At the r2SCAN+rVV10 level, the (11-20) face of LiClO4·3H2O [P63mc] (top layer half a layer of H, then half a layer of H and O) shows a surface energy per unit area of 0.33 J/m2. According to r2SCAN, the (10-11) surface of GaGeO3 [P-31m] (ending in O over Ga) has a surface energy per unit area of 1.66 J/m2. According to r2SCAN+rVV10, the (101) face of C3H8Cl5N2NaO2Os [P-1] (top layer H, then O) has a surface energy per unit area of 0.18 J/m2. At the r2SCAN level, the (10-12) face of strontium hexaaluminate (SrAl12O19) (top layer O (out of AlO), then half a layer of Al, AlO, O, 3 Al, Al2O8, O, 5 O, Sr, Al (out of AlO) and Al3O2) shows a surface energy per unit area of 2.06 J/m2. According to r2SCAN+U, the (101) face of VBaSi2O7 [I4/m] (top layer O, then O and V) has a surface energy per unit area of 0.90 J/m2. According to r2SCAN, the (001) face of Al2SrSiO3N2 [P212121] (top layer O, then SrAlO) has a surface energy per unit area of 1.48 J/m2. At the r2SCAN level, the (110) surface of AgPtTeO6 [C2/c] (ending in PtO (out of PtTeO2) over half a plane of O, half a plane of O, TeO (out of PtTeO2) and O) shows a surface energy per unit area of 1.36 J/m2. According to r2SCAN, the (111) surface of MoN [Pm-3m] (ending in half a plane of N over Mo) has a surface energy per unit area of 2.19 J/m2.